First-principles data

C in Fd-3m, O on C's site next to Sn on C's site, charge -1, spin 1/2, about C1 symmetry, nucleus: O with 1 C at 1.30 Å and 1 Sn at 1.84 Å, part of the defect, 1.87 Å from the atom with the most spin by r2SCAN on HSE06 geometries → eQV_zz/h at the ¹⁷O nucleus -9.37 MHz, net unpaired spin inside the atomic Voronoi polyhedron 0.082 electrons